a shorted capacitor of polar (Pca21) Hf0.5Zr0.5O2 (001) between Ti-ended TiN(111) electrodes, 8 cation planes thick, ordered alloy, rock-salt TiN strained to fit the film, single domain, polarization counted from cubic fluorite, with Si in place of all the outermost cations at its top interface, polarized toward the top interface by HSE06 band edges on the r2SCAN+rVV10 line-up (remark: this method missed its lab check; an interface reacted) => φBn at the interface where P points from the electrode into the film 1.27 eV, Φn (P pointing toward the interface) 0.82 eV, p-type SBH (polarization away from the interface) 4.48 eV, hole Schottky barrier height with polarization pointing toward the interface 4.92 eV